Simulation summary

F6 Hf1 In1 Tl1 (P4₂nm, No. 102) was studied in r2SCAN meta-GGA, where its hafnium electric field gradient (Vzz) equals 9.44 ×10²¹ V/m², its hafnium electric field gradient (EFG) asymmetry parameter equals 0.81, its Hf NQCC (absolute value) equals 769 MHz and its highest-frequency Hf NQR line equals 153 MHz. Mo1 O6 Sr2 Ti1 (C2/m, No. 12) was studied in r2SCAN+U, where its strontium electric field gradient (Vzz) equals 2.45 ×10²¹ V/m², its strontium electric field gradient (EFG) asymmetry parameter equals 0.96, its Sr NQCC (absolute value) equals 18.1 MHz, its highest-frequency Sr NQR line equals 2.77 MHz, its titanium electric field gradient (Vzz) equals -2.05 ×10²¹ V/m² and its titanium electric field gradient (EFG) asymmetry parameter equals 0.12. Within r2SCAN meta-GGA, Eu1 F6 K2 (Immm, No. 71) is found to have a potassium electric field gradient (Vzz) of -1.13 ×10²¹ V/m², a potassium electric field gradient (EFG) asymmetry parameter of 0.08, a K NQCC (absolute value) of 1.65 MHz and a highest-frequency K NQR line of 0.826 MHz. Within r2SCAN meta-GGA, Ca2PdPt4Ge3 (P-4m2) is found to have a calcium electric field gradient (Vzz) of 1.87 ×10²¹ V/m², a calcium electric field gradient (EFG) asymmetry parameter of 0.08, a Ca NQCC (absolute value) of 1.85 MHz, a highest-frequency Ca NQR line of 0.396 MHz, a palladium electric field gradient (Vzz) of -3.60 ×10²¹ V/m² and a palladium electric field gradient (EFG) asymmetry parameter of 0.00. Within r2SCAN+U, K2 Mo1 Na2 O12 W3 (Amm2, No. 38) is found to have a potassium electric field gradient (Vzz) of -0.11 ×10²¹ V/m², a potassium electric field gradient (EFG) asymmetry parameter of 0.68, a K NQCC (absolute value) of 0.166 MHz, a highest-frequency K NQR line of 0.089 MHz, a sodium electric field gradient (Vzz) of -0.10 ×10²¹ V/m² and a sodium electric field gradient (EFG) asymmetry parameter of 0.38. Within r2SCAN meta-GGA, SrMgH4 (Cmc21) is found to have a strontium electric field gradient (Vzz) of 5.85 ×10²¹ V/m², a strontium electric field gradient (EFG) asymmetry parameter of 0.28, a Sr NQCC (absolute value) of 43.1 MHz, a highest-frequency Sr NQR line of 7.14 MHz, a magnesium electric field gradient (Vzz) of 0.91 ×10²¹ V/m² and a magnesium electric field gradient (EFG) asymmetry parameter of 0.92. Within r2SCAN meta-GGA, ScNbCu (P4/nmm) is found to have a scandium electric field gradient (Vzz) of -0.64 ×10²¹ V/m², a scandium electric field gradient (EFG) asymmetry parameter of 0.00, a Sc NQCC (absolute value) of 3.40 MHz, a highest-frequency Sc NQR line of 0.729 MHz, a niobium electric field gradient (Vzz) of 6.26 ×10²¹ V/m² and a niobium electric field gradient (EFG) asymmetry parameter of 0.00. Within r2SCAN meta-GGA, F2 K2 O5 P2 (C2/c, No. 15) is found to have a potassium electric field gradient (Vzz) of -1.55 ×10²¹ V/m², a potassium electric field gradient (EFG) asymmetry parameter of 0.56, a K NQCC (absolute value) of 2.26 MHz, a highest-frequency K NQR line of 1.19 MHz, a phosphorus electric field gradient (Vzz) of -8.89 ×10²¹ V/m² and a phosphorus electric field gradient (EFG) asymmetry parameter of 0.52.